compound  space group  system  functional  remark  result
C  Fd-3m  interstitial Pt  r2SCAN with HSE06 band edges  a lower state may be missing  highest stable charge state 2 e
the reaction TiCpCl3* + SiCl3* → TiCpCl2* + SiCl4* on Si-terminated C54-TiSi2(111)  -  -  optB88-vdW//rev-vdW-DF2  this method puts whole depositions too far uphill  reaction energy for separately adsorbed reactants and products 0.46 eV
amorphous multicomponent oxide with In, Ga and Zn cations in a mole ratio of 1:3:6  -  Zn atom (neighbours O at 1.95, 1.97, 2.03 and 2.12 Å; H at 2.11 Å; nearest metal Zn at 2.91 Å; 2.11 Å from the defect) at interstitial H (charge 0; as H on metal; nearest metals Zn at 1.8 Å, Zn at 1.8 Å, Zn at 2.1 Å, Zn at 2.4 Å and Ga at 3.0 Å)  r2SCAN  a learned potential made the glass; the structure isn't a minimum in HSE06; this form is never the stable one in HSE06  atomic s spin population ρs in the PAW sphere -0.002 electrons; atomic p spin population (PAW sphere) -0.001 electrons; local d spin magnetization in the PAW sphere 0.012 electrons
bond scission of adsorbed CH3N that gives CH2N* and H* on molybdenum (110)  -  -  optB88-vdW//rev-vdW-DF2  the same calculation in rev-vdW-DF2 missed its lab check  forward activation barrier from the adsorbed reactant 0.54 eV
Si(100)-(2×1), with one H on each dimer atom  -  reaction Si-H* + Ru(C6H6)(chd) → Si-Ru(chd)(C6H6·H)* (Ru(C6H6)(chd) = (benzene)(1,3-cyclohexadiene)ruthenium), 1.18 nm² cell, gas at 10 Pa  transition-state theory on HSE06-D3(BJ)//r2SCAN+rVV10  r2SCAN+rVV10 missed its lab check on sticking probabilities; a higher saddle may lie on the way; a lower path may exist; an unconfirmed saddle; the product can fall back, so it assumes a further step that takes 1 s  log10 of the net rate per site in s⁻¹ at 150 °C, for this reaction in the absence of competing ones -7.8; log10 of the net rate per site in s⁻¹ at 250 °C, for this reaction in the absence of competing ones -9.2; log10 of the net rate per site in s⁻¹ at 350 °C, for this reaction in the absence of competing ones -10.1; log10 of the net rate per site in s⁻¹ at 450 °C, for this reaction in the absence of competing ones -10.8
reaction IrH(CO)4(g) + 4 O3(g) → Ir(s) + 4 CO2(g) + 1/2 H2(g) + 4 O2(g)  -  -  r2SCAN+rVV10//rev-vdW-DF2  this method missed its lab check, putting depositions too far uphill  electronic reaction energy ΔEr -17.35 eV; thermodynamic driving force as ΔG of reaction at 200 °C, each gas at 1 bar -19.17 eV; thermodynamic driving force as ΔG of reaction at 300 °C, each gas at 1 bar -19.57 eV; thermodynamic driving force as ΔG of reaction at 400 °C, each gas at 1 bar -19.96 eV
orthorhombic YPdZn  Pnma, no. 62  crystal structure from r2SCAN, cell edges b, a, c in order of increasing length  r2SCAN + Boltzmann transport with a constant relaxation time  this method missed its lab check on Hall coefficients for a constant mean free path; so anisotropic that a polycrystal's value can lie far from the mean  ordinary Hall effect (OHE) coefficient in a weak a-axis magnetic field at 295 K (negative for electrons) 2.19 ×10⁻¹⁰ m³/C; ordinary Hall coefficient for B ∥ b and ωcτ ≪ 1 at 295 K (RH < 0 for electrons) 4.61 ×10⁻¹⁰ m³/C; low-field ordinary Hall coefficient RH at 295 K for B ∥ c 1.80 ×10⁻¹⁰ m³/C; orientationally averaged weak-field ordinary Hall coefficient at 295 K 2.87 ×10⁻¹⁰ m³/C
the gas-phase dissociation SiOF2⁻ → SiOF⁻ + F  -  -  ωB97M-V//ωB97X-D3(BJ)  not checked against measurements  ΔE_diss(0 K) 4.65 eV